Simulation summary

a free-standing (011) film of 8 cation layers cut from polar orthorhombic (Pca21) Hf0.5Zr0.5O2 (polar axis c, Hf and Zr in alternate planes, with 5 H2O taken up on each face per 37 Å² cell) was studied in r2SCAN+rVV10 (remark: the same calculation in HSE06 missed its lab check; some molecules are loosely bound and turn easily; sensitive to the arrangement of H; the k-mesh can miss a band edge), where its E_vac − E_VBM(bulk) at the positive polar surface equals 5.12 eV and its E_vac − E_VBM(bulk) at the negative polar surface equals 7.88 eV.
an m-ZrO₂ (100) slab in vacuum (P21/c, 6 cation layers) (HCl adsorbed on both faces, 1 per 28 Å² on each) was studied in HSE06 on r2SCAN+rVV10 geometries (remark: this method missed its lab check; sensitive to the arrangement of H; the k-mesh can miss a band edge), where its ionization energy (IE) from the bulk VBM to the mean vacuum level of the two faces equals 9.48 eV.
a free-standing (-101) film of 8 cation layers cut from monoclinic (P21/c) HfO2 (2×1 cell, bare) was studied in one-shot HSE06 on r2SCAN+rVV10 orbitals and geometries (remark: not checked against measurements; the k-mesh can miss a band edge), where its ionization energy averaged over both surfaces equals 7.65 eV, its EA (average of both surfaces) equals 1.90 eV and its calculated energy band gap (counting any surface states) equals 5.7 eV.
Within r2SCAN+rVV10, a free-standing (001) film of 6 cation layers cut from θ (C2/m) Al2O3 (indexed on a 11.8 × 2.9 × 5.6 Å cell, 2×1 cell, with 1 × (O replaced by 2 Cl) on each face per 34 Å² cell) (remark: not checked against measurements; the k-mesh can miss a band edge) is found to have an ionization energy averaged over both surfaces of 8.58 eV, an EA (average of both surfaces) of 3.39 eV and a calculated energy band gap (counting any surface states) of 5.2 eV.